Computed values

When trigonal Zn2Cd4SeTe5 (P3m1) is calculated with DFT-r2SCAN, the softest optical mode frequency at q = 0 (negative if unstable) is 20.47 cm^-1.

When rhombohedral ZnCd4S2Te3 (R3m) is calculated with PET-MAD-S 1.6 (machine-learned potential), the V/N is 29.7 Å^3/atom.

When PdInAgCu (P4mm) (on the lattice of PdAuAgCu) is calculated with DFT-HSE06, the mean density of states in a window of roughly ±0.2 eV centred on E_F is 0.283 states/eV per atom.

When tetragonal SrCaHf2N4 (P4mm) (ε_biax = +0.8% in the (001) plane) is calculated with r²SCAN+D3(BJ), the softest optical mode frequency at q = 0 (negative if unstable) is -66.52 cm^-1, the average high-frequency dielectric constant is 6.026, the orientationally averaged refractive index in the long-wavelength limit is 2.455 and the birefringence Δn (n_e − n_o) is 0.039.

We ran DFT-HSE06 on ScAgGaSn (Pmmm) and found that its isotropic aggregate V_S is 2.302 km s⁻¹ and its θ_D from elastic constants is 283.6 K.

When orthorhombic ZnThN2 (Pmmn) is calculated with revTPSS, the effective mass of electrons is 0.23 mₑ.

When monoclinic In4N2PAs (Pm) (shear strain of +6.75% between the [010] and [001] directions) is calculated with PET-OMAD-S (machine-learned potential) (remark: without LO-TO splitting), the ω_max(Γ) is 486 cm^-1.

When Mg3NBi (Pm-3m) is calculated with DSH, the calculated lowest direct bandgap is 1.245 eV.